## (111) V₅Mn₂Ru surface in #123
DFT (r2SCAN) results
work function: 3.93 eV

## FeV3N4 in P63/mmc, (10-14) surface
DFT (r2SCAN) results
work function: 4.12 eV

## CoBi3 in P21/c, (011) surface
r2SCAN+rVV10 results
work function: 3.97 eV

## (110) Zr₃Zn₁₇ surface in #204
DFT (r2SCAN) results
work function: 4.11 eV

## (111) SrSn surface in #63
DFT (r2SCAN) results
work function: 3.38 eV

## Hf2Cu2Ga3 in Cmcm, (001) surface
DFT (r2SCAN) results
work function: 4.53 eV

## Sm4Re3Al5 in P21, (001) surface
DFT (r2SCAN) results
work function: 3.65 eV

## (123̄5) Li₂MgNi₂ surface in #166, ISPIN = 1
DFT (PBEsol) results
work function: 3.30 eV

## (001) Co₃Ir₂Ga₄Al surface in #12
DFT (r2SCAN) results
work function: 4.98 eV

## (100) Rh₃In₅GaTe surface in #42
DFT (r2SCAN) results
work function: 4.29 eV

## (0001) Mg₂Ti₄N₃ surface in #166
DFT (r2SCAN) results
work function: 4.23 eV

## (201̄) Ta₂Co₂GeSi surface in #11, ISPIN = 1
DFT (r2SCAN) results
work function: 4.38 eV

## (001) Ra₅Nb₁₀O₁₉ surface in #139
DFT (r2SCAN) results
work function: 2.12 eV

## (110) Ti₂CuAuSi₂ surface in #71
DFT (r2SCAN) results
work function: 4.64 eV

## (0001) Co₂PdO₄ surface in #164
DFT (r2SCAN) results
work function: 7.78 eV

## (100) CoTe₃ surface in #10, ISPIN = 1
r2SCAN+rVV10 results
work function: 4.58 eV

## (011̄3) NaLa₂S₃ surface in #164
DFT (r2SCAN) results
work function: 2.43 eV

## (051) OsIr₂ surface in #71
DFT (r2SCAN) results
work function: 5.21 eV

## (100) RhCuGa₂ surface in #4
r2SCAN+rVV10 results
work function: 4.57 eV

## (11̄0) Mn₂Fe₇Si₃ surface in #2
DFT (r2SCAN) results
work function: 4.15 eV

## (211) La₂AlRuO₆ surface in #14
DFT (r2SCAN) results
work function: 4.26 eV

## (0001) LaOsSiH₂ surface in #194
DFT (PBEsol) results
work function: 1.87 eV

## (212) CoGaAl surface in #62, ISPIN = 1
DFT (r2SCAN) results
work function: 4.66 eV

## WPt3 in Pmmn, (021) surface
DFT (r2SCAN) results
work function: 5.30 eV